Simulation summary

| crystal | space group | system | method | remark | result |
|---|---|---|---|---|---|
| Ba4H4At3I | #107 | - | PET-MAD-S 1.6 (machine-learned potential) | - | softest optical mode frequency at q = 0 (negative if unstable) 42.33 cm^-1 |
| TaPd2 | Cmcm | - | r²SCAN | doubtful | softest optical mode frequency at q = 0 (negative if unstable) 17.34 cm^-1 |
| Ba3HgN2O | P4/mmm | - | PBEsol | - | softest optical mode frequency at q = 0 (negative if unstable) 47.40 cm^-1 |
| chalcopyrite AgInSe2 | I-42d | -1.5% uniaxial strain along [110] | HSE06 | - | softest optical mode frequency at q = 0 (negative if unstable) 30.44 cm^-1 |
| YGaH6 | #166 | - | PBEsol | - | softest optical mode frequency at q = 0 (negative if unstable) 129.4 cm^-1 |
| antiperovskite Mn4N | Pm-3m | at 6 GPa | PBEsol | - | softest optical mode frequency at q = 0 (negative if unstable) 129.6 cm^-1 |
| NaKCd2As2 | P4mm | - | PET-OMAD-S (machine-learned potential) | - | softest optical mode frequency at q = 0 (negative if unstable) 71.02 cm^-1 |
| Ba3Zn2P4 | #12 | - | r²SCAN | - | softest optical mode frequency at q = 0 (negative if unstable) 51.21 cm^-1 |
| WP2 | Cmc21 | +2% biaxial strain in the (001) plane, other dimensions held | r²SCAN | - | softest optical mode frequency at q = 0 (negative if unstable) 152.2 cm^-1 |
| TePBr | #156 | - | rev-vdW-DF2 | - | softest optical mode frequency at q = 0 (negative if unstable) 81.98 cm^-1; lattice thermal conductivity (κxx + κyy + κzz)/3 at 300 K 4.290 W/(m K); basal-plane (⊥ c) lattice thermal conductivity at T = 300 K 5.748 W/(m K); κph ∥ c at 300 K 1.374 W/(m K); orientation-averaged phonon thermal conductivity at 300 K for isotopically pure material 4.352 W/(m K) |
| Rb3LaCl6 | #148 | - | r²SCAN+D3(BJ)-ATM | - | softest optical mode frequency at q = 0 (negative if unstable) 51.19 cm^-1; ⟨ε∞⟩ 2.346; isotropically averaged refractive index n(λ → ∞) 1.532; birefringence (ne − no) 0.011 |
| Pb2CdSn2S5 | #166 | +1.5% biaxial strain in the (0001) plane, other dimensions held | PET-MAD-S 1.6 (machine-learned potential) | - | softest optical mode frequency at q = 0 (negative if unstable) -35.30 cm^-1 |
| Ta3NbW2C3 | #156 | - | PBEsol | - | softest optical mode frequency at q = 0 (negative if unstable) 61.42 cm^-1; basal-plane ρe-ph at 300 K 19.37 μΩ cm; phonon-limited electrical resistivity ρc at 300 K 21.32 μΩ cm; e-ph coupling constant 0.355; electron mean free path λ (300 K) 7.585 nm |
| ordered Ge0.5Si1.5C3 | #8 | at 5 GPa | r²SCAN | - | softest optical mode frequency at q = 0 (negative if unstable) 159.3 cm^-1 |
| HfTiNi2W2 | Imm2 | - | HSE03 | - | softest optical mode frequency at q = 0 (negative if unstable) 36.23 cm^-1 |
| K2RbScI6 | #146 | - | PBEsol | - | softest optical mode frequency at q = 0 (negative if unstable) 27.65 cm^-1 |
| Ag2ZnI4 | #82 | - | HSE06 | - | softest optical mode frequency at q = 0 (negative if unstable) 30.37 cm^-1 |
| NbAl | P-6m2 | - | PBEsol | - | softest optical mode frequency at q = 0 (negative if unstable) 176.7 cm^-1 |
| NaLiSe | P4/nmm | - | PBEsol | - | softest optical mode frequency at q = 0 (negative if unstable) 99.67 cm^-1; ⟨ε∞⟩ 4.556; isotropically averaged refractive index n(λ → ∞) 2.134; birefringence (ne − no) -0.034 |
| CrF6 | R-3 | at 1 GPa | vdW-DF3-opt2 | - | softest optical mode frequency at q = 0 (negative if unstable) 103.6 cm^-1 |
| ordered SrS0.5Te0.5 | #123 | - | PET-OMAD-S+D3(BJ) (machine-learned potential) | - | softest optical mode frequency at q = 0 (negative if unstable) 52.42 cm^-1 |
| BaIn2 | #74 | -1.5% biaxial strain in the (001) plane | PBEsol | - | softest optical mode frequency at q = 0 (negative if unstable) 61.36 cm^-1 |
| epsilon1-Cu3Ge | - | +3% biaxial strain in the (010) plane | r²SCAN | - | softest optical mode frequency at q = 0 (negative if unstable) 88.59 cm^-1 |
| MoBr6 | #148 | at 4 GPa | r²SCAN+rVV10 | - | softest optical mode frequency at q = 0 (negative if unstable) 69.39 cm^-1 |